First-principles data

## free-standing (110) slab of polar orthorhombic (Pca21) ZrO2 with 5 cation layers, bulk polarization along c, pristine surfaces
r²SCAN+rVV10 results
remark: not checked against measurements
polar displacement ratio u_mid/u_bulk (mid-film component along u_bulk): 99 %
size of the in-plane polar shift between the cation and anion sublattices in the middle of the film: 0.286 Å
magnitude of the out-of-plane cation–anion polar displacement at the film center: 0.004 Å

## free-standing (100) slab of polar orthorhombic (Pca21) Hf0.5Zr0.5O2 with 5 cation layers, [001] polar axis, Hf and Zr on alternating atomic planes, pristine surfaces
r²SCAN+rVV10 results
remark: not checked against measurements
polar displacement ratio u_mid/u_bulk (mid-film component along u_bulk): 74 %
size of the in-plane polar shift between the cation and anion sublattices in the middle of the film: 0.214 Å
polar displacement of cations relative to anions at the film center, toward the positive surface: 0.006 Å

## a free-standing (111) film of 5 cation layers cut from polar orthorhombic (Pca21) HfO2, polar axis c, with 4 HF taken up on each face per 45 Å² cell
r²SCAN+rVV10 results
remark: not checked against measurements
polar displacement ratio u_mid/u_bulk (mid-film component along u_bulk): 77 %
size of the in-plane polar shift between the cation and anion sublattices in the middle of the film: 0.224 Å
polar displacement of cations relative to anions at the film center, toward the positive surface: 0.066 Å